Calculated properties

DFT (r2SCAN) gives Ca<sub>6</sub>Ga<sub>2</sub>Sn (Immm) a mean Bader atomic volume of calcium of 19.0 Å3, a mean Bader atomic volume of gallium of 50.2 Å3 and a mean Bader atomic volume of tin of 64.4 Å3. DFT (r2SCAN) predicts that Zn<sub>28</sub>In (I-43m) has a mean Bader atomic volume of zinc of 14.7 Å3 and a mean Bader atomic volume of indium of 20.0 Å3. DFT (r2SCAN) predicts that BaAg(SO<sub>4</sub>)<sub>2</sub> (C2/m) has a mean Bader atomic volume of silver of 15.8 Å3, a mean Bader atomic volume of barium of 25.4 Å3, a mean Bader atomic volume of sulfur of 3.7 Å3 and a mean Bader atomic volume of oxygen of 15.9 Å3. DFT (r2SCAN) predicts that Mg6CuIn3 (P21/m) has a mean Bader atomic volume of magnesium of 9.4 Å3, a mean Bader atomic volume of copper of 36.7 Å3 and a mean Bader atomic volume of indium of 42.4 Å3. r²SCAN+U+rVV10 gives NaCuNpCl<sub>6</sub> (P-31c) a mean Bader atomic volume of sodium of 9.1 Å3, a mean Bader atomic volume of copper of 12.3 Å3, a mean Bader atomic volume of neptunium of 18.2 Å3 and a mean Bader atomic volume of chlorine of 30.5 Å3. DFT (r2SCAN) predicts that GdTa<sub>4</sub>O<sub>12</sub> (Pm) has a mean Bader atomic volume of gadolinium of 13.7 Å3, a mean Bader atomic volume of tantalum of 9.1 Å3 and a mean Bader atomic volume of oxygen of 14.8 Å3. r²SCAN+rVV10 gives SrUBr<sub>6</sub> (C2/c) a mean Bader atomic volume of strontium of 19.6 Å3, a mean Bader atomic volume of uranium of 20.0 Å3 and a mean Bader atomic volume of bromine of 42.1 Å3. DFT (r2SCAN) predicts that K5V3O10 (P41212) has a mean Bader atomic volume of potassium of 20.0 Å3, a mean Bader atomic volume of vanadium of 7.7 Å3 and a mean Bader atomic volume of oxygen of 18.7 Å3.